Computed values

compound, symmetry, case, theory, remark, result
Ga5O7(OH), "P63mc, hexagonal", conduction-band electrons, r2SCAN + spin-orbit coupling, -, absolute Seebeck coefficient S(T = 900 K) at doping level N = 1e+18 cm⁻³ -471 μV/K; absolute Seebeck coefficient S(T = 900 K) at doping level N = 1e+19 cm⁻³ -277 μV/K; absolute Seebeck coefficient S(T = 900 K) at doping level N = 1e+20 cm⁻³ -109 μV/K
YB2C2, P4/mbm, -, r2SCAN + spin-orbit coupling, "The undoped crystal's own electrons and holes change the coefficient by 10 μV/K or more up to 10²¹ per cm³ at 300 K, up to 10²¹ at 600 K and up to 10²¹ at 900 K, and the second set's often at heavier doping and lower temperature too. Those values, of which some even have their sign reversed, hang on the overlap, and on giving electrons and holes the same relaxation time. r2SCAN can close a real gap. HSE06 gives these bands no gap", intrinsic Seebeck coefficient at 300 K with DOS scattering -4 μV/K; intrinsic Seebeck coefficient at 600 K with DOS scattering -4 μV/K; intrinsic Seebeck coefficient at 900 K with DOS scattering -2 μV/K
BaSb2O6 (barium antimonate), "P-31m, trigonal", temp. 300 K, r2SCAN meta-GGA, -, cutoff frequency for 50% of the phonon heat transport 74 cm⁻¹; cutoff frequency for 90% of the phonon heat transport 280 cm⁻¹
NaNbSe2, "P63/mmc, hexagonal", -, r2SCAN + spin-orbit coupling, "The undoped crystal's own electrons and holes change the coefficient by 10 μV/K or more up to 10¹⁸ per cm³ at 600 K and up to 10¹⁹ at 900 K, and the second set's often at heavier doping and lower temperature too. Those values, of which some even have their sign reversed, hang on the gap, and on giving electrons and holes the same relaxation time. r2SCAN usually makes a gap too narrow. HSE06 gives these bands a gap of 0.97 eV", intrinsic Seebeck coefficient at 600 K with DOS scattering 368 μV/K; intrinsic Seebeck coefficient at 900 K with DOS scattering 213 μV/K
CaY2ZrO6, "R3, rhombohedral", temp. 300 K, r2SCAN meta-GGA, -, "κL,a 9.6 W/m-K; lattice thermal conductivity along the b axis 9.6 W/m-K; c-axis phonon thermal conductivity kph 8.7 W/m-K"
MnAlCrO4 spinel, "Imma, orthorhombic", temp. 600 K, r2SCAN+U, -, "κL,a 11 W/m-K; lattice thermal conductivity along the b axis 12 W/m-K; c-axis phonon thermal conductivity kph 11 W/m-K"
Rb2PbCl6, Fm-3m, -, r2SCAN + spin-orbit coupling, -, intrinsic Seebeck coefficient at 900 K with DOS scattering -799 μV/K
cristobalite-type boron phosphate, "I-4, tetragonal", -, r2SCAN meta-GGA, -, percentage change in lattice constant a for a volume change of 1% 0.46; Δc/c (%) per 1% ΔV/V 0.07
fresnoite-type Rb2V3O8, -, -, r2SCAN+U and HSE06, -, elastic stiffness C11 117 GPa; elastic stiffness C12 57.7 GPa; elastic stiffness C13 22.1 GPa; elastic stiffness C33 32.5 GPa; elastic stiffness C44 13.7 GPa; elastic stiffness C66 39.1 GPa
MgGeF6 (magnesium hexafluorogermanate), "R-3, rhombohedral", -, r2SCAN meta-GGA, -, ε(0) 4.7
LiMnPO4 (lithium manganese phosphate), "Cmcm, orthorhombic", temp. 300 K, r2SCAN+U, -, percentage ratio of third-order to harmonic forces under classical thermal sampling 15; percentage contribution of four-phonon processes to the scattering of heat-carrying phonons 8; percentage of κ_lat carried by phonon coherences 7
TiRuP, "P-62m, hexagonal", -, r2SCAN meta-GGA, -, root-mean-square displacement of Ti along one axis at 298 K 0.073 Å; root-mean-square displacement of Ru along one axis at 298 K 0.072 Å; root-mean-square displacement of P along one axis at 298 K 0.069 Å
Ti(CO3)2 (titanium(IV) carbonate), "P21/c, monoclinic", conduction-band electrons, r2SCAN + spin-orbit coupling, -, absolute Seebeck coefficient S(T = 300 K) at doping level N = 1e+18 cm⁻³ -496 μV/K; absolute Seebeck coefficient S(T = 300 K) at doping level N = 1e+19 cm⁻³ -300 μV/K; absolute Seebeck coefficient S(T = 300 K) at doping level N = 1e+20 cm⁻³ -126 μV/K; absolute Seebeck coefficient S(T = 300 K) at doping level N = 1e+21 cm⁻³ -39 μV/K
NdGaO3, Pnma, at 600 K, r2SCAN meta-GGA, -, percentage ratio of third-order to harmonic forces under classical thermal sampling 20; percentage contribution of four-phonon processes to the scattering of heat-carrying phonons 9; percentage of κ_lat carried by phonon coherences 22
CaIn2P2, R-3m, holes, HSE06 + spin-orbit coupling, -, absolute Seebeck coefficient S(T = 300 K) at doping level N = 1e+18 cm⁻³ 367 μV/K; absolute Seebeck coefficient S(T = 300 K) at doping level N = 1e+19 cm⁻³ 179 μV/K; absolute Seebeck coefficient S(T = 300 K) at doping level N = 1e+20 cm⁻³ 51 μV/K
SrAg2Se2, P-3m1, electrons, r2SCAN + spin-orbit coupling, -, absolute Seebeck coefficient S(T = 900 K) at doping level N = 1e+18 cm⁻³ -395 μV/K; absolute Seebeck coefficient S(T = 900 K) at doping level N = 1e+19 cm⁻³ -211 μV/K; absolute Seebeck coefficient S(T = 900 K) at doping level N = 1e+20 cm⁻³ -78 μV/K